Calculated properties

Formula; System; Method; Remark; Nuclear quadrupole coupling constant C_Q of ⁶⁷Zn [MHz]
amorphous In-Ga-Zn-O (In:Ga:Zn = 5:1:3); Zn atom (bonded to 5 O at 2.01 to 2.25 Å), melt-quench model no. 3, without defects; r2SCAN with semicore states; "such values missed their lab check; a learned potential made the glass"; -11.0